r²SCAN run on TiNb2Fe3C (I41/amd) finished: mass density = 7.39 g/cm^3, cohesive energy = 5.91 eV/atom, density of states at the Fermi energy = 0.587 per eV per atom
r2SCAN+rVV10 run on trigonal ZnMg3O3F2 (P3m1) finished: mass density = 4.11 g/cm^3, formation energy with respect to competing phases = 67 meV/atom, cohesive energy = 4.88 eV/atom
GGA-PBE run on orthorhombic MnC2O5 (Fdd2) finished: mass density = 1.86 g/cm^3, formation energy with respect to competing phases = 93 meV/atom, cohesive energy = 5.71 eV/atom
r2SCAN+rVV10 run on K2TiBrCl5 (I4mm) finished: mass density = 2.71 g/cm^3, formation energy with respect to competing phases = 4 meV/atom, cohesive energy = 3.71 eV/atom
r2SCAN+rVV10 run on Tl2LaBr5 (Pnma) finished: mass density = 6.14 g/cm^3, formation energy with respect to competing phases = -28 meV/atom, cohesive energy = 3.70 eV/atom; vs lab value: Tl2LaBr5 (Pnma): density = 5.9 g/cm³ (single crystal, 5% Ce-doped)
r²SCAN run on orthorhombic Al2PdYb (Cmcm) finished: mass density = 7.29 g/cm^3, formation energy with respect to competing phases = 1 meV/atom, cohesive energy = 4.09 eV/atom, density of states at the Fermi energy = 0.82 per eV per atom
r2SCAN+U run on monoclinic MnCs2Br4F2 (C2/m) finished: mass density = 3.90 g/cm^3, formation energy with respect to competing phases = 72 meV/atom
GGA-PBE run on tetragonal NiLaAs (I41md), non-spin-polarized finished: mass density = 7.27 g/cm^3, cohesive energy = 5.05 eV/atom, density of states at the Fermi energy = 0.60 per eV per atom